We ran r2SCAN+rVV10 on a freestanding (001)-oriented ZrO2 thin film 6 cation layers thick, cut from the ferroelectric orthorhombic Pca2_1 phase (polar c axis, 1×2 supercell, 2 OH⁻ adsorbed on the positive surface and as many H⁺ on the negative, 2 Lu substituting for Zr and 1 O vacancy, all per 53 Å² cell, dopants in the central layers) (remark: not checked against measurements; the doped film is only metastable; includes a rearrangement of a face) and found that its Lu incorporation energy from bixbyite Lu2O3 with monoclinic ZrO2 formed is -0.016 eV per Lu.